* monoclinic HfO2, Sc-W pair (Sc_Hf–W_Hf), charge -1, spin 1, about C1 symmetry, nucleus: Sc with 7 O at 2.07 to 2.35 Å, part of the defect, 3.25 Å from the atom with the most spin: HSE06 (remark: transition-metal guests' couplings missed their lab check) principal ⁴⁵Sc hyperfine value (smallest in size) 2.84 MHz, principal ⁴⁵Sc hyperfine value (middle in size) 3.18 MHz, principal ⁴⁵Sc hyperfine value (largest in size) 4.81 MHz, core-polarization part of the isotropic ⁴⁵Sc hyperfine coupling -0.19 MHz